First-principles data

MoIrNi [P21/m] (-1% biaxial strain in the (001) plane) was studied in HSEsol, where its calculated VBM–CBM gap equals 0.0 eV.
scandium(III) selenide [Fddd, #70] (+1% biaxial strain in the (001) plane) was studied in HSEsol, where its calculated direct band gap equals 1.421 eV. In experiments on unstrained Sc2Se3 (Fddd), the band gap is 2.13 eV.